DFT results

r2SCAN run on amorphous InGaZnO4, In atom (bonded to 5 O and 1 H; to 6 O without the defect; 2.13 Å from the defect) at an O vacancy holding one H (charge +1; as H on metal; the missing O was bonded to 2 In, 1 Ga and 1 Zn; nearest metals Ga at 1.7 Å, In at 2.4 Å, Zn at 2.6 Å, In at 2.8 Å and Zn at 3.2 Å) (remark: not checked against measurements; a learned potential made the glass; without the cell's charged background, about 0.2 eV higher per unit of positive charge; with the core hole its sign may differ) finished: initial-state In 1s binding-energy shift (relative to its element's mean in the defect-free film) = 0.17 eV, initial-state In 1s binding-energy shift (relative to the same atom without the defect) = 0.32 eV